Simulation summary

compound	space group	theory	mean electron mass [electron masses]
WSSe	P-3m1, No. 164	LDA	0.53
Sr4H3F5	P-43m, No. 215	r2SCAN	2.34
Sr3CaSe4	Pm-3m	LDA	0.35
CdZnAl2Ga2O8	Imm2, No. 44	PBEsol	0.27